With DFT (PBEsol), we obtain for the band of the O-H stretch of hydrogen-bonded OH bonded to Si (the lower in wavenumber of 2 such; one mode per cell) at the reacting site after the step O-H* + SiMe3(OEt) → O-SiMe2(OEt)* + CH4 on α-cristobalite SiO2(101) surface with 4.9 single silanol groups per nm² (computational cell 1.6 nm² in area) (remark: such values missed their lab check in r2SCAN+rVV10; the product may have lower forms) a harmonic wavenumber of 3219 cm-1.